DFT results

- C1 O6 Si2 (space group C2): SevenNet-l3i5 (machine-learned potential) arithmetic mean of the Voigt and Reuss shear moduli 60.59 GPa, Hill-averaged Young's modulus 142.1 GPa